First-principles data

Compound	Symmetry	System	Theory	Remark	Result
W2C	P-31m	Na diffusing interstitially	optB86b-vdW on r2SCAN geometries	not checked against measurements	in-plane migration barrier, (001) plane 1.48 eV; migration energy for three-dimensional diffusion 2.91 eV; transition-state solution energy of Na, highest saddle, vs. elemental bulk Na 7.64 eV
ZnInGaO4	R3m	P dopant on a Ga site, ordered approximant, net defect charge +2 e, 1×10²⁶ defects/m³, e-ph scattering omitted	r2SCAN + T-matrix and Boltzmann transport	this method missed its lab check on dopants that give free carriers; the defect's scattering is probably a little low; the real, disordered material conducts heat much less well	lattice contribution to the thermal conductivity in the c direction at 300 K 15.8 W/m-K
bare C54-phase TiSi2(001)	-	N atom (bonded to H, C and Si, and to Si of the surface) of intact adsorbed SiH2(NHtBu)2, surface coverage 0.64 nm⁻²	r2SCAN ΔSCF on r2SCAN+rVV10 geometries	not checked against measurements; the thin slab distorts; the surface is metastable, as it has a lower form; at best metastable, as a reacted form is lower	core-level N 1s binding-energy shift (relative to N bonded to H, C and Si in gaseous SiH2(NHtBu)2, after adding the adsorbate-free surface's work function) -0.67 eV; initial-state part of the N 1s shift (relative to N bonded to H, C and Si in gaseous SiH2(NHtBu)2, after adding the adsorbate-free surface's work function) 2.04 eV; final-state (screening) part of the N 1s shift (relative to N bonded to H, C and Si in gaseous SiH2(NHtBu)2, after adding the adsorbate-free surface's work function) -2.71 eV
Pt(111)-electrode/monoclinic HfO2(010)/Pt(111)-electrode structure	-	O atom (bonded to 4 Hf at 2.08 to 2.30 Å; 3.8 Å from the defect's centre; 4.1 Å into the monoclinic HfO2(010) from the electrode's outer plane) at interstitial N (1.2 Å outside the electrode's outer plane) in a stack	DFT (r2SCAN)	one small model of the interface	Bader charge on O in the ground state -1.37 e; change in the atom's electron count on creating its core hole, for bands within about 1 eV of the Fermi level 0.00
SiH(NMe2)3 adsorbed on Si0.5Ge0.5(100), with OH on each dimer's Si and H on its Ge, on alternate sides of the row	-	coverage 0.82 × 10¹⁴ cm⁻², molecular state	r2SCAN+rVV10	one random arrangement of the alloy	net atoms-in-molecules (Bader) charge on the adsorbate 0.07 e; shift in the local vacuum level above the surface upon adsorption -0.41 eV
2H-WSe2	-	N dopant on a Se site, spin magnetic moments of 1 and 0 μB in charge states 0 and -1, respectively	hybrid DFT (HSE06)	-	ΔQ in the one-dimensional configuration coordinate diagram (0/-1) 0.78 amu^½ Å; maximum atomic displacement between charge states 0 and -1 0.04 angstrom
(001)-oriented monoclinic ZrO2 after surface hydroxylation (7.5 × 10¹⁴ OH/cm² in bridging sites)	-	C atom (in C3H9Si; bonded to 3 H and Si; one of 3 alike) of reacted SiMe3Cl (split into C3H9Si (on O) and Cl (on Zr)), surface coverage 0.93 nm⁻²	r2SCAN on r2SCAN+rVV10 geometries	other products may be lower	Bader charge on C in the ground state -0.75 e; final-state partial charge on C from Bader analysis, including the charge of the core hole -1.41 e; adsorbate Bader electron gain in the core-hole state (overstates charge transfer) 0.11; difference between the highest and lowest initial-state C 1s shifts of like atoms 0.32 eV
(2×1)-reconstructed Ge(100) surface with each dimer atom capped by a single Cl	-	etch step (*Ge)2GeCl2 + H2O(g) → (*Ge)GeCl2(OH) + *GeH (H2O breaking the Ge-Ge back bond; once the site has reacted with 1 Cl2), simulation box with 1.28 nm² in-plane area	RPBE//r2SCAN+rVV10	not checked against measurements; includes the strain of a crowded layer	ΔE_ads prior to reaction (< 0 when bound) 0.25 eV; product energy relative to the separated reactants 0.06 eV
interstitial H near the interface of HfO2 on In-terminated InP(001)	-	1.3 Å into the InP from interface 2, the lower cation-terminated (001) face of InP against HfO2, bonded to 1 O at charge +1, bonded to 1 Hf + 1 In at charge -1	hybrid DFT (HSE06)	one site in one model; its depth differs with its charge; this method missed its lab check	U_eff (q = 0) -2.49 eV
wet-etch step in which aqueous H2O2 breaks the In-O bond of the In2O3 cluster model InF2(H2O)-OIn(OH)2(H2O) while keeping its own O-O bond	-	3 additional explicit water molecules, 1 M etchant, pathway in which the metal first binds the incoming group	ωB97M-V/SMD//B3LYP-D4	this method missed its lab check; a structure keeps a stray imaginary mode; the metal has fewer neighbors than in many solids, so may react far more easily than its film; the metal may hold too few waters; ωB97M-V's barriers on metals are below measured ones; forms with a further bridge, which can be much lower, were left out	ΔG‡ at 25 °C (maximum rise in G from the reactants or any prior minimum) 46.1 kJ mol⁻¹; log₁₀(k_TST/s⁻¹) per bond (25 °C, [etchant] = 1 M) 4.7
hexagonal La2O3	-	F dopant on an O site, O site with La coordination number 6 and average bond distance 2.73 Å, supercell moment 1 μB for charge 0, 0 μB for charge -1, metastable atomic arrangement for charge -1	HISS	such barriers missed their lab check, and real ones can be far lower	classical thermal barrier for electron capture from the 1D configuration-coordinate model, starting charge state 0 0.09 eV
aqueous oxidation of the Si-Si bond of SiF3-SiH2PH2 (a cluster model of phosphorus-doped silicon) by peracetic acid	-	3 additional explicit water molecules, 1 M etchant, stepwise oxidation	ωB97M-V/SMD//B3LYP-D4	this method missed its lab check	ΔG‡ component at 25 °C from the electronic energy in vacuum 33.9 kJ mol⁻¹; continuum solvation contribution to the Gibbs energy of activation at 25 °C -39.8 kJ mol⁻¹; ZPE part of the Gibbs barrier (25 °C) 1.8 kJ mol⁻¹; thermal enthalpy component of the free energy barrier at 25 °C -1.4 kJ mol⁻¹; −TΔS contribution to ΔG‡ at 25 °C 58.3 kJ mol⁻¹
zircon (ZrSiO4)	-	H interstitial, 0 charge state, S = 1/2, symmetry close to C1	r2SCAN on HSE06 geometries	this charge is never the stable one	sum of H atomic spin populations 0.02 electrons; sum of O atomic spin populations 0.20 electrons; sum of Si atomic spin populations 0.02 electrons; sum of Zr atomic spin populations 0.76 electrons
H loss from CHOH* to give HCO* and H* on the N-terminated (10-11) facet of epsilon-TaN	-	-	rev-vdW-DF2	this method missed its lab check	reaction barrier measured from the adsorbed reactant 0.49 eV
single-silanol-terminated (101) surface of α-cristobalite SiO2 with a hydroxyl density of 4.9 nm⁻²	-	etch step (*O)3SiF + H2O(g) → (*O)2SiF(OH) + *OH (H2O breaking the Si-O back bond; biaxially strained by +2%), simulation box with 1.70 nm² in-plane area	rev-vdW-DF2//r2SCAN+rVV10	not checked against measurements	ΔE_ads prior to reaction (< 0 when bound) -0.66 eV; product energy relative to the separated reactants 0.35 eV; E(product) − E(separated reactants) at the best site found -0.10 eV
clean InP(110)	-	band of the symmetric C-H stretch of CH3 bonded to Si (3 modes per cell) at the reacting site after the step SiMe3(NMe2) → SiMe3* + NMe2*, computational cell 1.5 nm² in area	r2SCAN+rVV10	the product may have lower forms	mean length of the bonds involved in the stretch 1.095 angstrom; Cartesian interatomic force constant along the bond 29.7 eV/Å²